Task: estimate the r²SCAN+rVV10//rev-vdW-DF2 result for the reaction Al(C2H5)2(hfac)* → Al(C2H5)(hfac)* + C2H5* on Al-terminated θ-CuAl2(001) (hfac: hexafluoroacetylacetonate) (remark: this method puts whole depositions too far uphill).
Answer: ΔE_rxn (species adsorbed separately) -0.37 eV

Task: estimate the r²SCAN+rVV10 result for the reaction Mo(MeCp)(CO)2(NO) → O* + C8H7MoNO2* (Mo(MeCp)(CO)2(NO) = dicarbonyl(methylcyclopentadienyl)(nitrosyl)molybdenum) on bare (001) face of TiSi2 in the C54 structure (Strukturbericht notation) (lateral cell area: 1.57 nm²) (remark: not checked against measurements; other bonds change too; the slab has a lower form).
Answer: reaction energy from the separated reactants to the adsorbed products, with the surface annealed -7.33 eV

Task: estimate the rev-vdW-DF2 result for SiH3Cl* dissociation to SiH2Cl* + H* at the (110) surface of molybdenum (remark: not checked against measurements).
Answer: ΔE_rxn (species adsorbed separately) -0.40 eV

Q: What does r²SCAN+rVV10//rev-vdW-DF2 give for the reaction CCHCHCHCHC* → 2 CHCHC* on Ru(10-15) (remark: not checked against measurements)?
A: The ΔE_rxn (species adsorbed separately) is -0.26 eV.

Q: What does optB88-vdW//rev-vdW-DF2 give for the reaction MoCl4* + SiCl3* → MoCl3* + SiCl4* on Si-terminated hexagonal MoSi2(10-11) (remark: this method puts whole depositions too far uphill; the surface itself rearranges)?
A: The ΔE_rxn (species adsorbed separately) is -0.31 eV.

Task: estimate the RPBE//rev-vdW-DF2 result for the reaction Al(N(CH3)2)(acac)* → Al(acac)* + N(CH3)2* on Al/Ni-terminated NiAl(110) (acac: acetylacetonate) (remark: this method puts whole depositions too far uphill).
Answer: ΔE_rxn (species adsorbed separately) 0.88 eV

Task: estimate the HSE06-D3(BJ)//r²SCAN+rVV10 result for the etch step (*Si)GeHF2 → *SiH + GeF2(g) (GeF2 leaving) on Si(111), with one H on each top Si atom (1.15 nm² cell) (remark: not checked against measurements).
Answer: energy change of the surface reaction up to the adsorbed products, without desorption 0.45 eV

Q: What does optB88-vdW//r²SCAN+rVV10 give for the reaction [C6H5N]H* + HfCl4 → [C6H5N]HfCl3* + HCl at a full inhibitor layer of aniline (bound by aniline → C6H6N* + ½ H2; 2.0 per nm²) on clean Co(0001) (lateral cell area: 1.47 nm²) (remark: not checked against measurements; the separated products may be too high)?
A: The reaction energy between isolated reactants and isolated products is -0.70 eV.

Task: estimate the optB88-vdW//rev-vdW-DF2 result for the bond-breaking step that turns adsorbed CH3CO into adsorbed CH3C plus oxygen adatom on Ni/Si-terminated NiSi(111) (remark: not checked against measurements).
Answer: ΔE_rxn (species adsorbed separately) -0.78 eV

Task: estimate the r²SCAN+rVV10 result for the reaction Mo(CO)3(cht·H)* + H2 → Mo(CO)2(cht·H)(H2)* + CO on amorphous SiO2 with 4.1 OH per nm², carrying the product of O-H* + Mo(cht)(CO)3 → O-Mo(CO)3(cht·H)* (lateral cell area: 1.45 nm²) (remark: not checked against measurements; one patch of a glass that a learned potential made; the slab has a lower form).
Answer: reaction energy between isolated reactants and isolated products 1.07 eV

Q: What does optB88-vdW//rev-vdW-DF2 give for the reaction CNC* → CN* + C* on Ni(111) (remark: not checked against measurements)?
A: The ΔE_rxn (species adsorbed separately) is -0.43 eV.

Q: What does optB88-vdW//r²SCAN+rVV10 give for the reaction HBpin → C6H12BO2* + H* (by C-H scission; HBpin = pinacolborane) on bare W(110) (1.13 nm² cell) (remark: not checked against measurements)?
A: The final-state energy with products adsorbed, relative to reactants at infinite separation is -2.11 eV.